Computed values

GGA-PBE run on PtF4 (110) surface (#43), t_film = 10.1 Å finished: mean NN distance = 1.924 Å, film thickness measured between the outermost atomic centers = 9.601 Å, min. internuclear distance = 1.875 Å
HSEsol run on SnPtSe4 (#12), nanosheet, layer count 2 finished: computed direct band gap = 1.382 eV
HSE06@PBE run on boehmite (HAlO2) (#36), nanosheet, 1-layer finished: computed electronic band gap = 5.9 eV
LAK run on NaScO2 (#166), Hf at the Sc position, 7.69% Hf doping, +4.5% biaxial strain in the (0001) plane finished: computed largest energy gap near the Fermi level = 4.765 eV, computed HOMO-LUMO gap = 0.000 eV
r²SCAN run on GeSb2Te4 (R-3m), Al substituting for Ge, 1 in 4 finished: energy of substitution = -1.1 eV
MACE-MPA-0 (machine-learned potential) run on TaNbO5 (P21/m), (010) surface, 7.7 Å film finished: surface energy per unit area = 0.6 J/m^2
GGA-PBE run on Pt4GeSi (010) surface (#12), t_film = 6.0 Å finished: surface energy per unit area = 1.3 J/m^2
r²SCAN run on GeBi2Se2Te2 (R-3m) finished: computed electronic band gap = 0.0 eV
WC run on PdPt2Au2Ag (Amm2) finished: average DOS within approximately ±0.4 eV of the Fermi level = 0.576 states/eV per atom
PET-OMat-S (machine-learned potential) run on Mg4SeTe3 (Cm), (010) surface, 9.0 Å film finished: surface energy per unit area = 0.3 J/m^2
LDA run on InAlGa2As2Sb2 (Pm) finished: volume per atom = 26 Å³/atom
GGA-PBE run on Ti2N2O (Cmc21), neutral O vacancy, 30-atom cell finished: computed largest energy gap near the Fermi level = 1.940 eV, computed HOMO-LUMO gap = 0.268 eV
MACE-MPA-0 (machine-learned potential) run on NbWMo2S8 (#25), Bi at the S position (next to 1 Mo and 2 Nb), site fraction 1/16 (remark: doubtful: it includes the strain energy of another functional's geometry) finished: energy of substitution = 1.7 eV
HSE06@PBE run on wurtzite MgSe (11-20) surface (#186), t_film = 6.3 Å finished: computed electronic band gap = 3.8 eV [experiment: bulk MgSe (zinc blende, F-43m): band gap 4.05 eV (300 K)]
GGA-PBEsol run on C14 Laves phase LuOs2 finished: volume per atom = 17 Å³/atom
r²SCAN run on Ba4Hf3ZrS12 (P-1) finished: volume per atom = 25 Å³/atom
GGA-PBE run on NbMo5, (100) slab, slab thickness ca. 8 Å, Miller indices {111} in the underlying cubic lattice, Re substitution at the outermost Mo positions finished: workfunction = 4.4 eV
r²SCAN run on W2Cr2PN3 (#156) finished: computed electronic band gap = 0.0 eV
GGA-PBE run on ZrNiSi2 (Pmn21), (100) surface, 7.7 Å film finished: average DOS within approximately ±0.2 eV of the Fermi level = 0.354 states/eV per atom
r²SCAN run on ZnSiCl6, nanosheet finished: a-axis lattice constant = 6.013 Å, mean NN distance = 2.252 Å, vertical height h between the lowest and highest atoms = 2.607 Å, average distance d_avg from Si to the 6 nearest atoms = 2.224 Å
PBEsol+D3(BJ) run on InGa2P2As (#44) (remark: doubtful: it includes the strain energy of another functional's geometry) finished: formation energy = -0.2 eV atom⁻¹
GGA-PBE run on WC-type MoN (11-20) surface, t_film = 5.7 Å finished: surface energy per unit area = 1.8 J/m^2
GGA-PBE run on HfZrMo4 (F-43m), Ti substituting for Hf, 1 in 4 finished: a-axis lattice constant = 7.575 Å, average bond length at the dopant site (16 nearest neighbors) = 3.164 Å, ΔV/V (per-atom volumes) = -0.724 %
PET-OMAD-S (machine-learned potential) run on In3Al2GaN6 (#157) finished: volume per atom = 13 Å³/atom
GGA-PBEsol run on Ta2NbC3 (001) surface (#139), t_film = 13.3 Å finished: surface energy per unit area = 1.7 J/m^2
optB88-vdW run on Pt2GeSi (Pmma), (100) surface, 4.9 Å film finished: workfunction = 5.1 eV
SevenNet-0+D3(BJ) (machine-learned potential) run on BaSrCa2F8 (#10) finished: G_VRH = 27.08 GPa, Young's modulus (Voigt–Reuss–Hill average) = 72.01 GPa, highest phonon frequency at q = 0 for the cell used in the calculation = 350.7 1/cm, E_mix (ref. BaCaF4 and SrCaF4, both R-3m) = 5.188 meV atom⁻¹, VRH Poisson's ratio = 0.330, polycrystalline P-wave velocity = 5.186 km s⁻¹
MACE-MPA-0 (machine-learned potential) run on LiBr (I4/mmm), Te substituting for Br, under +2% of biaxial strain in the (001) plane, 1 in 16 finished: energy of substitution = 3.0 eV
LAK run on NaBiSeTe (11-20) surface (#160), t_film = 8.7 Å (remark: doubtful: it includes the strain energy of another functional's geometry) finished: surface energy per unit area = 0.3 J/m^2
GGA-PBE run on MgCd3O4 (Amm2), (010) surface, 13.0 Å film finished: E_vac − E_VBM = 5.5 eV
LDA run on Be5ZnO6 (Cm), neutral O vacancy (site 1 of 6), 36-atom cell finished: average outward displacement of the defect's nearest neighbors = -0.001 Å, largest atomic shift in the host crystal = 0.041 Å
PBE+D3(BJ) run on InGaSe2 (#160), nanosheet, layer count 2 (remark: doubtful) finished: E_vac − E_VBM = 5.7 eV